Computed values

* BaTiO3-based perovskite alloy with 1 Nb on the Ti sublattice and 1 N on the O sublattice per 8 formula units, stress-free monoclinic Cm phase, most stable ordering found, pseudocubic frame with a ≤ b ≤ c: PBEsol (remark: the same calculation in PBEsol on the r2SCAN+rVV10 structure missed its lab check) optical dielectric constant along the a axis 6.08, high-frequency dielectric constant along b 6.08, clamped-ion dielectric constant in the c direction 6.02
* CaTiO3-based perovskite alloy with 6 Sr on the Ca sublattice and 6 Hf on the Ti sublattice per 8 formula units, P1, one SQS, σij = 0, pseudocubic frame with a ≤ b ≤ c: PBEsol on r2SCAN+rVV10 geometries (remark: this method missed its lab check) optical dielectric constant along the a axis 4.77, high-frequency dielectric constant along b 4.76, clamped-ion dielectric constant in the c direction 4.69
* RP-structured Sr5Zr4O13, SG Cmc21, stress = 0, ideal RP axes a ≤ b: LDA (remark: the same calculation in PBEsol on the r2SCAN+rVV10 structure missed its lab check) optical dielectric constant along the a axis 4.51, high-frequency dielectric constant along b 4.51, clamped-ion dielectric constant in the c direction 4.46
* rutile TiO2 with 1 V for Ti and 1 N for O in 16 formula units, lowest arrangement found, stress-free, space group Cm, the ideal rutile cell's axes a ≤ b: PBEsol on r2SCAN+rVV10 geometries (remark: this method missed its lab check) optical dielectric constant along the a axis 7.51, high-frequency dielectric constant along b 7.51, clamped-ion dielectric constant in the c direction 8.86
* Ca-site co-substituted CaTiO3 perovskite (1 Bi + 1 Na, 8-f.u. cell), most stable configuration found, stress-free, Pm symmetry, pseudocubic setting (a ≤ b ≤ c): LDA (remark: the same calculation in PBEsol on the r2SCAN+rVV10 structure missed its lab check) optical dielectric constant along the a axis 6.55, high-frequency dielectric constant along b 6.52, clamped-ion dielectric constant in the c direction 6.46
* rutile TiO2 supercell (16 formula units) containing 1 interstitial H plus 1 Gd substituting for Ti, most stable configuration found, cell and ions fully relaxed, P1 symmetry, ideal rutile axes (a ≤ b): PBEsol (remark: the same calculation in PBEsol on the r2SCAN+rVV10 structure missed its lab check; the rutile cell can't hold a distortion that may lower it) optical dielectric constant along the a axis 6.79, high-frequency dielectric constant along b 6.77, clamped-ion dielectric constant in the c direction 7.93
* In-substituted perovskite BaTiO3 (1 In_Ti + 1 H_i per 8 f.u.), lowest-energy config. found, stress = 0, SG P1, pseudocubic a ≤ b ≤ c: PBEsol on r2SCAN+rVV10 geometries (remark: this method missed its lab check) optical dielectric constant along the a axis 5.62, high-frequency dielectric constant along b 5.45, clamped-ion dielectric constant in the c direction 5.33